MnCuAu (I4mm)
functional: r2SCAN
real part of the dielectric function at 633 nm: -0.78
imaginary dielectric function ε_2(633 nm): 11

NaCeMo2O8 (I-4)
functional: HSE06
calculated VBM–CBM gap: 2.81 eV